Calculations on GeTeH₂ (Cm) with r2SCAN yield a calculated min. direct gap of 2.338 eV.
Calculations on Ag2CdGeSe2S2 (C2) with ωB97X yield a calculated VBM–CBM gap of 5.53 eV.
Calculations on AlGaInBAs₃N (P1) with r2SCAN yield a cell volume per atom of 18.1 Å^3/atom.
With PBEsol, we obtain for HgSnS₂ (R3m) a cell volume per atom of 25.4 Å^3/atom.
When unstrained La2O3 (P-3m1) is measured, the band gap is 6.0 eV (indirect, approximate). Calculations on hexagonal La₂O₃ (strained +3.6% in shear between [0001] and [11-20]) with HSE06 yield a calculated VBM–CBM gap of 5.23 eV.
With HSE12s+SOC, we obtain for LaPdGeP (P4/nmm) a calculated VBM–CBM gap of 0.00 eV.
With PET-OMAD-S (machine-learned potential), we obtain for Y₂SSe₂ (Immm) a cell volume per atom of 26.7 Å^3/atom.
With HSE06, we obtain for FeZrBa₂O₆ (Fm-3m) a lowest optical-branch frequency at the BZ center (negative for an imaginary mode) of -432.5 cm⁻¹.
Calculations on TiNbNi (I4mm) with PBEsol yield a product of resistivity and electron mean free path, averaged over directions of 9.817 10⁻¹⁶ Ω m², an in-plane ρλ product of 9.768 10⁻¹⁶ Ω m², a ρ × λ parallel to the c axis of 9.914 10⁻¹⁶ Ω m², a ν_VRH of 0.387, a speed of sound (longitudinal, polycrystalline) of 5.604 km s⁻¹ and an aggregate shear-wave velocity V_S of 2.408 km s⁻¹.
With PET-OMat-S (machine-learned potential), we obtain for NiMoGe (Imma) a lowest optical-branch frequency at the BZ center (negative for an imaginary mode) of 29.12 cm⁻¹.
Calculations on Ba₄PI₄Br (C2/m) (under biaxial strain of +1.6% in the (100) plane) with revPBE0 yield a calculated min. direct gap of 3.267 eV.
Calculations on CuIrHf₂ (Fm-3m) with PBEsol yield a density of states within about 0.2 eV of the Fermi energy of 0.679 states/eV per atom and a Fermi velocity averaged over the Fermi surface of 4.182 10⁵ m/s.
Calculations on RuMoHf₂ (P4/mmm) with r2SCAN yield an elastic modulus C13 of 126.9 GPa, an elastic modulus C33 of 324.5 GPa, an elastic modulus C44 of 58.70 GPa, a ν_VRH of 0.341, a speed of sound (longitudinal, polycrystalline) of 4.579 km s⁻¹ and an aggregate shear-wave velocity V_S of 2.250 km s⁻¹.
With PBEsol, we obtain for Hg₂Mg₂Se₃Te (R3m) (under biaxial strain of +1% in the (11-20) plane) a cell volume per atom of 29.3 Å^3/atom.
With r2SCAN, we obtain for NbLaSr₂O₆ (C2/m) (in the Ba₂LaNbO₆ lattice) a nearest-neighbor distance averaged over all atoms of 2.183 angstrom and an average nearest-neighbor distance at the 5-coordinate Sr site of 2.642 angstrom.
Calculations on AlAuI₄ (I-4) with LDA+U (remark: doubtful) yield a directionally averaged hole effective mass (harmonic mean) of 1.033 m_e.